DFT results

Sn in bcc Mo (at the Σ3 (110) twist GB), 1.19 solutes per nm² of boundary
functional: DFT-PBEsol
remark: the same calculation in r2SCAN missed its lab check
most negative segregation energy among the sites, from the most stable site in bulk Mo (negative = attractive): -0.12 eV